Simulation summary

Formula, Space group, Method, Distance to the next valence band [eV]
C11H18N4O2S2, "P-1, #2", r2SCAN+rVV10, 0.01
NaSb2F7·H2O, "P2_1/c, #14", DFT (r2SCAN), 0.00
thenardite-type silver(I) sulfate, -, DFT (r2SCAN), 0.00
Cs2PbI4, C2/m, r2SCAN+rVV10, 0.17